First-principles data

PBE gives tetragonal K1 La1 O6 Ti2 (No. 123) a density of 5.042 g/cm³, a mean distance to the nearest neighbour of 2.114 Å, a lattice constant a of 3.931 Å, a lattice constant c of 7.881 Å and a mean distance from the Ti site to its 6 nearest neighbours of 1.975 Å. PBE predicts that cubic C1 O4 Si1 (No. 216) has a density of 2.123 g/cm³, a mean distance to the nearest neighbour of 1.413 Å, a lattice constant a of 6.880 Å and a mean distance from the C site to its 4 nearest neighbours of 1.374 Å. PBE predicts that hexagonal In3 Pd8 Sb1 (No. 187) has a density of 10.58 g/cm³, a mean distance to the nearest neighbour of 2.713 Å, a lattice constant a of 4.577 Å, a lattice constant c of 11.40 Å and a mean distance from the Sb site to its 11 nearest neighbours of 2.862 Å. In experiments on CsPbCl3 (Pm-3m), the density is 4.168 g/cm³ (cubic perovskite, 323 K, X-ray) and a = 5.61 Å (cubic perovskite). r2SCAN predicts that cubic perovskite cesium lead trichloride has a density of 4.059 g/cm³, a mean distance to the nearest neighbour of 3.072 Å, a lattice constant a of 5.674 Å and a mean distance from the Cl site to its 2 nearest neighbours of 2.837 Å. PBEsol gives cubic Co4 Mo1 Nb1 (No. 216) (ε_biax = -1.2% in the (001) plane) a density of 10.01 g/cm³, a mean distance to the nearest neighbour of 2.429 Å, a shortest distance from Nb to its first shell of neighbours of 2.703 Å, a longest distance from Nb to its first shell of neighbours of 2.839 Å and a strain normal to the (001) plane of 1.243 %. PBEsol gives monoclinic Pb1 Si7 (No. 8) a density of 3.812 g/cm³, a mean distance to the nearest neighbour of 2.385 Å, a lattice constant a of 14.71 Å, a lattice constant b of 3.932 Å, a lattice constant c of 6.849 Å and a β of the conventional cell of 117.4 °. PBEsol gives monoclinic Bi1 P6 (No. 12) a density of 5.095 g/cm³, a mean distance to the nearest neighbour of 2.361 Å, a lattice constant a of 10.72 Å, a lattice constant b of 3.486 Å, a lattice constant c of 8.475 Å and a β of the conventional cell of 125.7 °. r2SCAN+D3(BJ) predicts that GaBN2 (Pmm2) has a density of 3.810 g/cm³, a mean distance to the nearest neighbour of 1.555 Å, a lattice constant a of 2.776 Å, a lattice constant b of 6.761 Å, a lattice constant c of 10.08 Å and a mean distance from the Ga site to its 3 nearest neighbours of 1.794 Å.